We ran r²SCAN on orthorhombic Mn3FeGe3 (manganese iron germanide) (Cmcm) and found that its mass per unit volume is 7.13 g/cc, its decomposition energy (negative if stable) is 68 meV atom⁻¹, its crystal binding energy relative to isolated atoms is 3.81 eV atom⁻¹ and its electronic density of states at the Fermi level N(EF) is 0.47 per eV per atom.

We ran r2SCAN+rVV10 on monoclinic AlGe5Bi2 (Pm) and found that its mass per unit volume is 6.57 g/cc, its decomposition energy (negative if stable) is 50 meV atom⁻¹, its crystal binding energy relative to isolated atoms is 3.59 eV atom⁻¹ and its electronic density of states at the Fermi level N(EF) is 0.11 per eV per atom.

When Ca3Sb (Pm-3m) is calculated with r²SCAN, the mass per unit volume is 3.23 g/cc, the decomposition energy (negative if stable) is 181 meV atom⁻¹, the crystal binding energy relative to isolated atoms is 2.82 eV atom⁻¹ and the electronic density of states at the Fermi level N(EF) is 0.62 per eV per atom.

When orthorhombic TiMn2GeC (Cmcm) is calculated with r²SCAN, the mass per unit volume is 6.47 g/cc, the decomposition energy (negative if stable) is 167 meV atom⁻¹, the crystal binding energy relative to isolated atoms is 4.86 eV atom⁻¹ and the electronic density of states at the Fermi level N(EF) is 0.55 per eV per atom.

We ran r²SCAN on rutile-type zirconium oxide and found that its mass per unit volume is 5.30 g/cc, its decomposition energy (negative if stable) is 62 meV atom⁻¹ and its crystal binding energy relative to isolated atoms is 7.47 eV atom⁻¹. In experiments on ZrO2 (monoclinic, P21/c), the cohesive energy is 7.63 eV per atom (atomization enthalpy at 298 K, thermochemical cycle). In experiments on ZrO2 (phase not stated), the density is 5.9 g/cm³ (ceramic, given as specific gravity).

We ran r²SCAN on tetragonal intermetallic FeGa2Al (P42nm) and found that its mass per unit volume is 5.98 g/cc, its decomposition energy (negative if stable) is 4 meV atom⁻¹ and its crystal binding energy relative to isolated atoms is 3.63 eV atom⁻¹.

When rhombohedral Sr3ScMoO6 (strontium scandium molybdenum oxide) (R-3c) is calculated with r²SCAN, the mass per unit volume is 5.35 g/cc, the decomposition energy (negative if stable) is 60 meV atom⁻¹ and the crystal binding energy relative to isolated atoms is 5.88 eV atom⁻¹.

When triclinic Ca3MgFe4(CO3)10 (P1) is calculated with r2SCAN+U, the mass per unit volume is 3.08 g/cc and the decomposition energy (negative if stable) is 18 meV atom⁻¹.

When triclinic CuMg4V2O10 (copper magnesium vanadium oxide) (P1) is calculated with HSE, the mass per unit volume is 3.79 g/cc and the decomposition energy (negative if stable) is 67 meV atom⁻¹.

When MnAu6Zn (C2/m) is calculated with r²SCAN, the mass per unit volume is 16.06 g/cc, the decomposition energy (negative if stable) is 19 meV atom⁻¹, the crystal binding energy relative to isolated atoms is 3.33 eV atom⁻¹ and the electronic density of states at the Fermi level N(EF) is 0.32 per eV per atom.

When tetragonal Sr4TaP (strontium tantalum phosphide) (P4/nmm) is calculated with r²SCAN, the mass per unit volume is 3.80 g/cc, the decomposition energy (negative if stable) is 157 meV atom⁻¹, the crystal binding energy relative to isolated atoms is 3.46 eV atom⁻¹ and the electronic density of states at the Fermi level N(EF) is 0.32 per eV per atom.

When monoclinic CrIrSi2 (chromium iridium silicide) (P21/c) is calculated with r²SCAN, the mass per unit volume is 9.59 g/cc, the decomposition energy (negative if stable) is 96 meV atom⁻¹, the crystal binding energy relative to isolated atoms is 5.43 eV atom⁻¹ and the electronic density of states at the Fermi level N(EF) is 0.33 per eV per atom.

When orthorhombic K2NaCr3H12 (potassium sodium chromium hydride) (Pmna) is calculated with r²SCAN, the mass per unit volume is 2.20 g/cc and the crystal binding energy relative to isolated atoms is 2.45 eV atom⁻¹.

When trigonal Hg2Zn3Te5 (mercury zinc telluride) (P3221) is calculated with r2SCAN+rVV10, the mass per unit volume is 7.46 g/cc, the decomposition energy (negative if stable) is 101 meV atom⁻¹ and the crystal binding energy relative to isolated atoms is 2.19 eV atom⁻¹.

When monoclinic Mn3As4 (manganese arsenide) (C2/m) is calculated with r²SCAN, the mass per unit volume is 6.09 g/cc, the decomposition energy (negative if stable) is 66 meV atom⁻¹, the crystal binding energy relative to isolated atoms is 3.34 eV atom⁻¹ and the electronic density of states at the Fermi level N(EF) is 0.28 per eV per atom.

When hexagonal Co3RhSi2 (cobalt rhodium silicide) (P-62m) is calculated with r²SCAN, the mass per unit volume is 8.04 g/cc, the decomposition energy (negative if stable) is 58 meV atom⁻¹, the crystal binding energy relative to isolated atoms is 5.22 eV atom⁻¹ and the electronic density of states at the Fermi level N(EF) is 0.41 per eV per atom.

We ran r2SCAN+rVV10 on orthorhombic CuGaMoO5 (copper gallium molybdenum oxide) (Pca21) and found that its mass per unit volume is 5.82 g/cc, its decomposition energy (negative if stable) is 38 meV atom⁻¹ and its crystal binding energy relative to isolated atoms is 5.23 eV atom⁻¹.

We ran r²SCAN on GaMo3N5 (P21/m) and found that its mass per unit volume is 7.27 g/cc, its decomposition energy (negative if stable) is 100 meV atom⁻¹, its crystal binding energy relative to isolated atoms is 5.33 eV atom⁻¹ and its electronic density of states at the Fermi level N(EF) is 0.08 per eV per atom.

We ran r2SCAN+U on orthorhombic ZrTiO3 (zirconium titanium oxide) (P212121) and found that its mass per unit volume is 5.14 g/cc and its decomposition energy (negative if stable) is 49 meV atom⁻¹.

We ran r2SCAN+U+rVV10 on Bi2Co2Ga2O9 (Pbam) (no spin) and found that its mass per unit volume is 7.50 g/cc.

When ScAs3Se6 (C2/m) is calculated with r2SCAN+rVV10, the mass per unit volume is 5.04 g/cc, the decomposition energy (negative if stable) is 16 meV atom⁻¹ and the crystal binding energy relative to isolated atoms is 3.54 eV atom⁻¹.

We ran r2SCAN+U on rhombohedral Y8Ti5Tc3O28 (yttrium titanium technetium oxide) (R-3m) and found that its mass per unit volume is 5.38 g/cc and its decomposition energy (negative if stable) is 1 meV atom⁻¹.

We ran r2SCAN+U on triclinic RuV2O5 (ruthenium vanadium oxide) (P-1) and found that its mass per unit volume is 5.68 g/cc, its decomposition energy (negative if stable) is 69 meV atom⁻¹ and its electronic density of states at the Fermi level N(EF) is 0.23 per eV per atom.

When triclinic Ba3RuP3 (barium ruthenium phosphide) (P1) is calculated with r²SCAN, the mass per unit volume is 5.10 g/cc, the decomposition energy (negative if stable) is 75 meV atom⁻¹, the crystal binding energy relative to isolated atoms is 4.35 eV atom⁻¹ and the electronic density of states at the Fermi level N(EF) is 0.11 per eV per atom.